Calculated properties

(123) scheelite-type rubidium perrhenate surface by r²SCAN+rVV10 => surface energy 0.3 J/m²
rhombohedral BiSbTe3 (R3m, #160) by Boltzmann equation in r²SCAN+rVV10 (remark: relaxed again to a volume 8% larger than its try's) => share of the lattice thermal conductivity that is tunnelling between modes at 300 K by the Boltzmann equation in r2SCAN 7.59 %, ratio of the best direction's lattice thermal conductivity to the worst's at 300 K by the Boltzmann equation in r2SCAN 2.96, lattice thermal conductivity in r2SCAN with dispersion forces at 300 K in the worst direction 0.623 W/(m K), mean width of the phonons, as a share of their frequency, in r2SCAN with dispersion forces at 300 K 2.8 %, mean lattice thermal conductivity at 300 K by the Boltzmann equation in r2SCAN 1.43 W/(m K) [experimental value: BiSbTe3 (R-3m): thermal conductivity = 1 W/(m K) (lattice part, p-type)]
tetragonal Nb3Ta5 (P4/mmm, #123) by r2SCAN => net moment 0.0 μB per atom
(100) cubic B12LiY surface (Fm-3m, #225) by r2SCAN => surface energy 2.5 J/m²
tetragonal Cd4Pt2Sr (P42/mnm, #136) by r²SCAN+rVV10 => density 10.22 g/cm³, energy above competing phases -35 meV/atom, cohesive energy 3.30 eV/atom, states at Fermi level 0.30 per eV per atom
orthorhombic Si4Sr3 (Immm, #71) by r2SCAN => root-mean-square Fermi velocity 4.22 10⁵ m/s, plasma frequency along a 4.40 eV, plasma frequency along b 2.05 eV, plasma frequency along c 2.14 eV
orthorhombic GeO8Si3 (Immm, #71) by r²SCAN, quasi-harmonic to first order => thermal expansion along c at 300 K by r2SCAN 5.4 10⁻⁶/K
clinopyroxene calcium magnesium metasilicate by r2SCAN => density 3.27 g/cm³, energy above competing phases -16 meV/atom, cohesive energy 6.21 eV/atom [experimental value: density = 3.27 g/cm³ (diopside, 298 K, natural)]
orthorhombic GeLa4Te3 (Cmmm, #65) by Eliashberg theory (on r²SCAN's linear response, with PBEsol's spin-orbit correction) => Sommerfeld coefficient γ in r2SCAN, with any correction for spin-orbit coupling 10.36 mJ/(mol K²), superconducting temperature by anisotropic Eliashberg theory in r2SCAN, with any correction for spin-orbit coupling 0.0 K, electron-phonon coupling λ 0.26, superconducting temperature by isotropic Eliashberg theory 0.0 K, product of λ and the phonons' mean square energy in r2SCAN, with any correction for spin-orbit coupling 45 meV², logarithmic mean energy of the phonons that couple in r2SCAN, with any correction for spin-orbit coupling 11.9 meV
(112) tetragonal Ag2Bi2Sr surface (P4/nmm, #129) by r2SCAN => work function 4.0 eV
monoclinic gallium(II) telluride by r²SCAN+rVV10 => density 5.38 g/cm³, energy above competing phases -87 meV/atom, cohesive energy 3.18 eV/atom [experimental value: density = 5.44 g/cm³ (monoclinic)]
hexagonal Ba3Fe2O9W (P63mc, #186) by r²SCAN+U (remark: without LO-TO splitting) => top optical phonon 805 cm⁻¹
monoclinic AlIn3N4 (Cm, #8) by r²SCAN, of the electrons alone, at long wavelengths => birefringence 0.054, refractive index 2.599
orthorhombic AgF5Zn2 (Cmcm, #63) by r²SCAN0 (remark: without LO-TO splitting) => top optical phonon 482 cm⁻¹
cubic Pr2Zr2O7 (praseodymium zirconate) (Fd-3m, #227) by r²SCANh, of the electrons alone, at long wavelengths => birefringence 0.000, refractive index 2.057
orthorhombic GeO4Ti (Cmmm, #65), temperature: 300, grain: 20 by Boltzmann equation in PET-MAD, on a structure that the potential relaxed and DFT didn't => mean lattice thermal conductivity in grains of 20 nm at 300 K by the Boltzmann equation in a learned potential 8.66 W/(m K)